When the (100) face of Ca2Mg2In2N (I41/amd) (terminated by Ca2Mg2In2N over Ca2Mg2In2N) is calculated with DFT (r2SCAN), the electron work function is 3.42 eV.
When the (100) surface of ZrCoP (Pnma) (ending in P over Co) is calculated with DFT (r2SCAN), the electron work function is 4.56 eV.
When the (10-10) surface of YNi3Al9 (R32) (ending in Al over Y2Ni6Al16) is calculated with DFT (r2SCAN), the electron work function is 4.41 eV.
When the (001) face of Tb4Fe3B6 (C2/m) (terminated by half a layer of Fe over 2 Tb) is calculated with DFT (r2SCAN), the electron work function is 3.53 eV.